DFT results

formula; symmetry; functional; result
K3ErTm2Se6; C2/m; r2SCAN+rVV10; "electron effective mass along [010] 0.44 m₀; electron effective mass along [100] 0.44 m₀; m_e* (⊥ ab) 0.70 m₀"
Sr5Rh3; P6_3/mcm; r2SCAN meta-GGA; "real part of the dielectric function at 633 nm -0.54; ε″(633 nm) 13"
YPdCuSn2; I-4m2; r2SCAN meta-GGA; "mean Bader charge on yttrium atoms 1.70 e; mean Bader charge on palladium atoms -0.83 e; mean Bader charge on copper atoms -0.20 e; mean Bader charge on tin atoms -0.34 e"
Tb3FeAlS7; P6_3; r2SCAN meta-GGA; "modulus of rigidity 34.3 GPa; tensile modulus 88.1 GPa; negative ratio of transverse to axial strain 0.28; D_calc 5.27 g/cc; inverse volume compressibility 67.9 GPa; universal anisotropy factor A_U 0.03"
Y4FeSb; C2/c; r2SCAN meta-GGA; "average volume of yttrium atoms by Bader partitioning 22.6 Å³; average volume of iron atoms by Bader partitioning 30.7 Å³; average volume of antimony atoms by Bader partitioning 44.5 Å³"
ScBr2Cl; C2/m; r2SCAN+rVV10 shifted to the HSE06 gap; "direct absorption onset at α = 1 μm⁻¹ 4.34 eV; calculated E_onset − E_g 0.21 eV; direct absorption onset at α = 10 μm⁻¹ 4.57 eV; linear absorption coefficient (direct transitions, 589 nm) 0.00 per μm; limiting efficiency of a 0.5-micrometre-thick solar cell based on the direct absorption spectrum 0.0 %"
CsScUSe5; Cmcm; r2SCAN+rVV10; "elastic modulus c44 8.4 GPa; elastic modulus c55 22.2 GPa; elastic modulus c66 20.6 GPa"
Li2BaPtCl8; P-1; r2SCAN+rVV10 shifted to the HSE06 gap; "refractive index at 589 nm at 25° to the c axis 2.01; refractive index at 589 nm in a direction 42° from the b axis 2.05; refractive index n at 34° from [100] (λ = 589 nm) 2.10"
C10H13Cl3CoN4; Cc; r2SCAN+rVV10; "average volume of cobalt atoms by Bader partitioning 12.2 Å³; average volume of carbon atoms by Bader partitioning 10.0 Å³; average volume of nitrogen atoms by Bader partitioning 14.6 Å³; average volume of hydrogen atoms by Bader partitioning 5.1 Å³; average volume of chlorine atoms by Bader partitioning 32.9 Å³"
AgP15; P-1; HSE06 hybrid DFT; calculated VBM–CBM gap 1.64 eV
NiPd5Cu2; Pbam; r2SCAN meta-GGA; total magnetic moment per atom 0.25 μB/atom
MgBeS2; I-42d; r2SCAN meta-GGA; m_e* 0.42 m₀
Rb2Pu(PO4)2; P-3; r2SCAN meta-GGA; total magnetic moment per atom 0.31 μB/atom
Sr3Pd7Pt2; R-3m; r2SCAN meta-GGA; atomic volume 19.4 Å³/atom
Ba3In6Sn5; Pmmn; r2SCAN meta-GGA; ΔH_f -0.45 eV/atom
ScAuAl; P-62m; r2SCAN meta-GGA; ρ × λ (worst axis) 42.9 ×10⁻¹⁶ Ω m²
PbMnCl6; C2/c; r2SCAN+U+rVV10; "absolute value of the spin moment μ_S at the Mn site (SOC included) 3.14 Bohr magnetons; total spin magnetic moment with spin-orbit coupling 3.00 μB per formula unit"
BaLaCo4As4; P4/mmm; r2SCAN meta-GGA; "magnitude of the La quadrupole coupling constant 10.8 MHz; highest zero-field quadrupole resonance frequency of the La nuclei 2.32 MHz; electric field gradient V_zz at Co -2.10 ×10²¹ V/m²; Co quadrupolar asymmetry parameter η_Q 0.32; magnitude of the Co quadrupole coupling constant 21.4 MHz; highest zero-field quadrupole resonance frequency of the Co nuclei 4.53 MHz"
Sc3PdZn2; P-3m1; r2SCAN meta-GGA; "L* (CIELAB colour) 71; a* coordinate in CIELAB color space 3; CIELAB b* 7; C* value in CIELAB color space 8"
Ca3Pd7Ga4; C2/m; r2SCAN meta-GGA; "first-neighbor distance r(Pd–Ga) 2.51 Å; first-neighbor distance r(Ca–Ga) 2.96 Å; first-neighbor distance r(Ca–Pd) 3.00 Å"
YPt2Ge; Cmcm; r2SCAN meta-GGA; N(E_F) 0.32 per eV per atom
Y3Co2Al7; R-3m; r2SCAN meta-GGA; total magnetic moment per atom 0.20 μB/atom
La2MgCu3Zn4; P-4m2; r2SCAN meta-GGA; "unscreened plasma frequency 4.98 eV; root-mean-square Fermi velocity 5.21 ×10⁵ m/s; ρ_0λ product 10.8 ×10⁻¹⁶ Ω m²; lowest plasma frequency ω_p 4.32 eV; maximum plasma frequency 5.27 eV; resistivity × MFP along the best axis 9.44 ×10⁻¹⁶ Ω m²"
V2Mn2Fe2GeSi; P-4m2; r2SCAN meta-GGA; "first-neighbor distance r(Fe–Si) 2.42 Å; first-neighbor distance r(V–Fe) 2.42 Å; first-neighbor distance r(V–Mn) 2.42 Å; first-neighbor distance r(Mn–Ge) 2.45 Å"